{"compound": "MeNH2 adsorbed on amorphous HfO2 with 6.7 OH per nm²", "system": "coverage 0.84 per nm², intact", "method": "RPBE-D3//r2SCAN+rVV10", "remark": "not checked against measurements; one small patch, and a learned potential made the glass", "adsorption energy (negative if bound) [eV]": -1.11}
{"compound": "GaN", "system": "complex of Ga-site Zn and a vacant Ga site (ZnGa–VGa), lowest-energy structure on the migration pathway", "method": "HSE", "remark": "the pair may not be bound; a rival form or path lies close; not checked against measurements", "Ω_rel for q = -4 with EF at the valence-band maximum [Å^3]": 8.7, "trace of the relaxation volume tensor for q = -4, EF at the CBM [Å^3]": -15.7}
{"compound": "gas-phase dissociative ionization e⁻ + BMe(NMe2)2 → B(NMe2)2⁺ + CH3 + 2 e⁻", "method": "ωB97M-V//ωB97X-D3(BJ)", "remark": "not checked against measurements", "thermodynamic threshold (T = 0 K) [eV]": 9.18}
{"compound": "(101)-oriented α-cristobalite SiO₂ with a single-silanol surface concentration of 4.9 × 10¹⁴ cm⁻²", "system": "Cl atom (bonded to Hf; accepting an H bond from O; Cl-Hf 2.41 Å; one of 2 alike) of intact adsorbed HfCl4, surface concentration Γ = 0.61 nm⁻²", "method": "r2SCAN ΔSCF on r2SCAN+rVV10 geometries", "remark": "not checked against measurements", "Cl 2p3/2 BE shift (reference: Cl attached to Hf in HfCl₄ vapor) [eV]": -1.71, "Cl 2p3/2 CLS in the initial-state approximation, relative to Cl bonded to Hf in isolated HfCl₄ molecules [eV]": -0.89, "Cl 2p3/2 core-level shift minus its initial-state part, relative to Cl bonded to Hf in gas-phase HfCl₄ [eV]": -0.82}
{"compound": "Al₃Ti", "space_group": "No. 139", "system": "atomic site-swapping disorder, D0₂₂ structure, long-range order parameter S = 0.50, with 1 for perfect order and 0 for a random alloy", "method": "GGA-PBEsol", "remark": "a cell changed shape, which a film might not allow", "ρ_calc [g/cm3]": 3.36, "volume change relative to the perfect crystal with the same number of lattice sites (uncertainty at least 0.5 percentage points) [%]": 2.2}
{"compound": "an extra K atom in amorphous Al3O3N", "system": "charge +1, mean over cells", "method": "r²SCAN", "remark": "not checked against measurements; a learned potential made the glass; a lower path may be missing", "effective migration barrier over 10 Å, measured from the lowest site [eV]": 3.75}
{"compound": "MoOCl₄ on Mo(110) with 5.3 preadsorbed O atoms per nm²", "system": "cell cross-section 1.12 nm^2", "method": "rev-vdW-DF2", "remark": "this method missed its lab check on clean surfaces; the layer rearranges into a higher form than its reference, and a lower one may exist; an adsorbed state may be short-lived; it may split as it lands", "adsorption energy E_ads (negative = bound) [eV]": -4.96, "change in adsorption energy relative to the clean surface (positive = weaker binding) [eV]": 1.11}
{"compound": "In-Ga-Zn oxide (amorphous, 1:1:2 metal atomic ratio)", "system": "Zn atom (bonded to 5 O at 1.99 to 2.24 Å), defect-free, melt-quenched sample 6", "method": "LAK on r2SCAN geometries", "remark": "such values missed their lab check; a learned potential made the glass", "C_Q(⁶⁷Zn) [MHz]": -19.2}
{"compound": "Si(111) with one H on each top Si atom", "system": "etch step (*Si)2SiF2 + HF(g) + HF(g) → (*Si)SiF3 + *SiH + HF(g) (HF breaking the Si-Si back bond, with a second HF as the proton's relay; once the site has reacted with 1 HF), 1.15 nm^2 surface supercell", "method": "transition-state theory on ωB97M-V//r2SCAN+rVV10 with a CCSD(T) cluster correction", "remark": "r2SCAN+rVV10 missed its lab check on barriers", "log10 of the kinetic constant in s⁻¹ for the adsorbed molecule passing over the barrier at 25 °C": -15.7, "log10 of the kinetic constant in s⁻¹ for the adsorbed molecule passing over the barrier at 250 °C": -3.7, "log10 of the kinetic constant in s⁻¹ for the adsorbed molecule passing over the barrier at 600 °C": 2.7}
{"compound": "gas-phase dissociative ionization e⁻ + InCl2(OMe) → InCl(OMe) + Cl⁺ + 2 e⁻", "method": "ωB97M-V//ωB97X-D3(BJ)", "remark": "not checked against measurements", "thermodynamic threshold (T = 0 K) [eV]": 16.72}
{"compound": "B-O hydrolysis step in acidic wet etching of B₂O₃ (modeled by the B(OH)₂-OB(OH)₂ cluster) with aqueous H₃O⁺", "system": "3 added explicit waters, c(etchant) = 1 mol/L, along the associative path", "method": "PBE0-D3(BJ)/SMD//B3LYP-D4", "remark": "this method missed its lab check; the change with temperature is unreliable; probably too high, as the hydronium must stay beside the bond", "log10 k (Eyring, per bond, k in s⁻¹, 80 °C, 1 M etchant)": 1.9, "log10 k (Eyring, per bond, k in s⁻¹, 160 °C, 1 M etchant)": 2.0}
{"compound": "Al(C₂H₅)F₂ adsorbed on Al-terminated γ-TiAl(110)", "method": "detailed balance with unit sticking on rev-vdW-DF2", "remark": "this method missed its lab check on binding energies", "log10 of the rate constant for desorption in s⁻¹ at 200 °C": -2.4, "log10 of the rate constant for desorption in s⁻¹ at 300 °C": 1.1, "log10 of the rate constant for desorption in s⁻¹ at 400 °C": 3.6}
{"compound": "gas-phase ligand exchange between MoO₂Br₂ and Si₂H₆ to form MoH(O)₂Br and SiH₃SiH₂Br", "method": "ωB97X-D3(BJ)", "activation entropy at 298 K and 1 bar relative to the separated reactants on the singlet surface [J/(mol K)]": -160.3, "zero-point energy correction to the activation enthalpy from separated reactants (singlet pathway) [kJ mol⁻¹]": 3.8}
{"compound": "interstitial O in a stack of amorphous HfO2 between TaN(001) electrodes with 4.8 more O per nm²", "system": "1.9 Å from the electrode's outer plane at interface 2, 8.0×10¹³ per cm²", "method": "LAK", "remark": "one site in one model; includes a wider rearrangement of the stack; only its sign was checked against measurements", "electron Schottky barrier shift (positive if the effective work function rises) [eV]": 0.14}
{"compound": "Ta adatom on free-standing 1L 1H-MoS₂ with a MoS6 nanopore (one Mo and all six S bonded to it absent)", "system": "adatom binding site, substrate supercell of 74 atoms", "method": "HSE06+rVV10 on r2SCAN+rVV10 geometries", "HOMO energy referenced to vacuum at the atom-bearing face [eV]": -6.12, "absolute LUMO level on the vacuum scale, atom side [eV]": -5.78}
{"compound": "non-crystalline Ga-Zn oxide of metal composition Ga:Zn = 2:1", "system": "12 non-hydroxyl O atoms (those within 4 Å of the defect) at interstitial H (charge -1; as a hydroxyl; nearest metals Zn at 2.4 Å, Zn at 2.5 Å, Zn at 2.6 Å, Zn at 2.8 Å and Ga at 2.8 Å)", "method": "r²SCAN", "remark": "not checked against measurements; a learned potential made the glass; metals trap two of the electrons, and in HSE06 such forms are almost never as stable as charge +1; includes a lasting rearrangement of the glass; without the cell's charged background, about 0.2 eV higher per unit of positive charge", "mean O 1s ΔBE (initial state, same atoms, defective minus defect-free) [eV]": 0.00}
{"compound": "low-density a-InGaZnO₄ model with ρ = 5.24 g·cm⁻³", "system": "O atom (neighbours Zn at 1.84 Å (which has 3 O), Ga at 1.85 Å (4 O), Zn at 1.89 Å (3 O); 2.8 Å from the defect) at an O vacancy (charge +2; the missing O was bonded to 1 In and 3 Zn; nearest metals In at 2.2 Å, Zn at 2.3 Å, Zn at 2.4 Å, Zn at 2.5 Å and Ga at 3.6 Å)", "method": "r²SCAN", "remark": "not checked against measurements; a learned potential made the glass; includes a lasting rearrangement of the glass; without the cell's charged background, about 0.2 eV higher per unit of positive charge; with the core hole its sign may differ", "initial-state chemical shift of the O 1s binding energy from its mean in the defect-free film [eV]": 0.19, "initial-state ΔBE(O 1s) vs. the same atom without the defect [eV]": 0.69}
{"compound": "appearance of Cl⁺ from gaseous CCl₂Br under electron impact (co-products: CClBr + 2 e⁻)", "method": "ωB97M-V//ωB97X-D3(BJ)", "remark": "not checked against measurements", "thermodynamic threshold (T = 0 K) [eV]": 15.89}
{"compound": "amorphous MoO3 with 4.1 OH per nm² (a model of molybdenum's native oxide)", "system": "reaction C3H9OSi* + H* → C3H10OSi at a full inhibitor layer of (dimethylamino)trimethylsilane (bound by SiMe3(NMe2) + H* → SiC3H9* + C2H7N; 2.7 per nm²), 1.46 nm² cell", "method": "transition-state theory on HSE06-D3(BJ)//r2SCAN+rVV10", "remark": "r2SCAN+rVV10 missed its lab check on layers' densities and losses; an approximate top, which may be no true saddle; one patch of a glass that a learned potential made; the loss may only thin the layer; with estimated vibrations", "log10(net TOF / s⁻¹) at 150 °C, without competing reactions": 3.9, "log10(net TOF / s⁻¹) at 250 °C, without competing reactions": 5.7, "log10(net TOF / s⁻¹) at 350 °C, without competing reactions": 7.0, "log10(net TOF / s⁻¹) at 450 °C, without competing reactions": 7.9}
{"compound": "gaseous Nb(NMe2)3", "system": "name: tris(dimethylamido)niobium", "method": "binary-encounter-Bethe (BEB) theory on Hartree-Fock orbitals with an ωB97M-V threshold", "remark": "not checked against measurements; Hartree-Fock's electronic state may differ from DFT's", "total electron-impact ionization cross section at 8 eV [Å²]": 0.466, "total electron-impact ionization cross section at 10 eV [Å²]": 1.33, "total electron-impact ionization cross section at 12 eV [Å²]": 2.64, "total electron-impact ionization cross section at 15 eV [Å²]": 5.19, "total electron-impact ionization cross section at 20 eV [Å²]": 11.1, "total electron-impact ionization cross section at 30 eV [Å²]": 19.8}
{"compound": "clean Co(0001)", "system": "ordered monolayer of the alkyne C14H26 (R-C≡CH → RCC* + ½ H2, R = dodecyl), surface density 5.44 molecules per nm², 2 in each cell", "method": "r2SCAN+rVV10 on rev-vdW-DF2 geometries", "remark": "this kind of calculation missed its lab check; such changes were mostly too negative", "ΔΦ [eV]": -1.49}
{"compound": "T-phase (P42/nmc) ZrO₂ (001) film with 6 layers of metal ions and vacuum on both sides", "system": "Miller indices based on a 3.6 × 3.6 × 5.2 Å unit cell, relaxed in-plane lattice constants, areas taken before relaxation, unpassivated", "method": "LDA on r2SCAN+rVV10 geometries", "remark": "not checked against measurements", "E_rel of the parent crystal (reference: bulk monoclinic P21/c) [meV per cation]": 54.7}
{"compound": "zinc blende SiC", "system": "C-site Sr (SrC), N_defect = 1e20 cm^-3, charge state +4, free-carrier scattering omitted", "method": "r2SCAN + T-matrix and Boltzmann transport", "remark": "this method missed its lab check on dopants that give free carriers; the defect's scattering is probably a little low; rough, as an atom is too loosely held to be harmonic", "phonon thermal conductivity kph at 300 K for a Casimir length of 20 nm [W/(m K)]": 25.8, "phonon thermal conductivity kph at 300 K for a Casimir length of 100 nm [W/(m K)]": 54.2, "phonon thermal conductivity kph at 300 K for a Casimir length of 1000 nm [W/(m K)]": 96.6}
{"compound": "H interstitial near the GeO₂–Ge(001) interface", "system": "3.7 Å inside a-GeO₂ from interface 1, O coordination number 1 (q = +1) and 1 (q = -1)", "method": "HSE", "remark": "one site in one model; the H stays a proton, with its electrons on the stack's own atoms; this method missed its lab check; includes rebonding", "mass-weighted structural difference between the equilibrium geometries in charge states +1 and 0 [amu^½ Å]": 7.8}